With GGA-PBEsol, we obtain for the BaCaZn(110) surface [C2/m] (slab thickness = 8.5 Å) a surface energy of 0.49 J/m2.

Calculations on the ZrIrCuAl(110) surface [F4̄3m] (slab thickness = 8.9 Å) with HSEsol (remark: doubtful: it includes the strain energy of another functional's geometry) yield a surface energy of 1.85 J/m2.